Simulation summary

When CaBiSe₃ [C2/m, No. 12] is calculated with HSE06, the average distance from the Ca site to its 7 nearest neighbors is 3.189 Å.